- monoclinic ordered RbO3Br0.5Cl0.5 (#8): WC hole eff. mass (directional harmonic avg.) 2.288 mₑ
- H2TeO4 (P212121): PBE0@PBE calculated Eg^dir 4.295 eV
- orthorhombic manganese selenate (#63), spins alternating (001) planes: GGA-PBEsol magnetic moment per atom 0.00 μ_B/atom
- SnWO5 (Pmc21), -1% uniaxial strain along [001]: r²SCAN lattice parameter along the a axis 3.437 Å, unit cell dimension b 11.87 Å, c lattice constant 5.381 Å, theoretical density 5.787 g/cm3, ⟨dNN⟩ 1.845 Å, min. O–1NN distance 1.708 Å
- orthorhombic InAl2As2Sb (#44): MACE-MPA-0+D3(BJ) (machine-learned potential) isotropic shear modulus μ (Hill approximation) 25.10 GPa, Young's modulus E in the Hill approximation 66.79 GPa
- monoclinic TaNbO5 (#6), +2% uniaxial strain along [001]: HSE06@PBE calculated Eg^dir 4.488 eV
- rhombohedral Hg2AsBr (#166), on the lattice of Hg2PBr: r²SCAN DOS near EF (about ±0.2 eV) 0.301 states/eV per atom, average Fermi velocity 7.104 10⁵ m/s
- YMg2 (P6/mmm): GGA-PBEsol lowest ω_opt(Γ) (< 0 if imaginary) 97.40 cm⁻¹
- In4PAsSb2 (Pm): PET-OMat-S (machine-learned potential) lowest ω_opt(Γ) (< 0 if imaginary) 39.19 cm⁻¹
- vacancy-ordered double perovskite cesium tellurium iodide: GGA-PBEsol calculated Eg^dir 1.525 eV
- monoclinic TiSiN2O (#4): GGA-PBE theoretical density 2.769 g/cm3, ⟨dNN⟩ 1.722 Å, lattice parameter along the a axis 5.623 Å, unit cell dimension b 5.069 Å, c lattice constant 5.691 Å, conventional unit cell angle β 117.5 degrees
- tetragonal Cu3SnO (#115): GGA-PBE (remark: doubtful) E_f -0.07 eV/atom